Formula	System	Functional	Remark	Closest bonding distance of adsorbate Mo to surface Ta [Å]
distorted cubic TaN(100), bare, with adsorbed MoO₂Cl₂	adsorbed without dissociation, 0.65/nm²	vdW-DF2	the thin slab distorts; the surface is metastable, as it has a lower form	2.60